crystal	symmetry	case	theory	ionization potential [eV]
Li2BrI	Cm	(010) surface, 6.5 Å film	HSE	7.17
TiSiO₄	P4̄2₁m	(100) slab, t_film = 6.6 Å	HSE12	9.24
Pb₄SSe₃	C2/m	(010) slab, t_film = 8.6 Å	HISS	5.20
YAlCO	R3̄m	(112̄0) slab, t_film = 5.2 Å	r²SCAN+D3(BJ)-ATM	3.34
K2HgTe2	C2/m	(010) surface, 10.6 Å film	MS-PBEl	4.67
NaNiO₂	Pmmn	(010) slab, t_film = 9.0 Å	r²SCAN+rVV10	4.21
KHfO₃	C2/c	(010) slab, t_film = 11.4 Å	HSE	2.81
ThNiPb	F4̄3m	(110) slab, t_film = 13.9 Å	HSEsol+SOC	3.60